the clean Ir(111) surface after uptake of 11.8 H atoms/nm² (lateral cell area of 0.76 nm²) was studied in r²SCAN+rVV10, where its mean bonded H-Ir interatomic distance, added H attached to 1 Ir equals 1.584 Å.